First-principles data

1. Na2CdSnTe4 (sodium cadmium tin telluride) [I-4]: r2SCAN meta-GGA mean electron mass 0.29 electron masses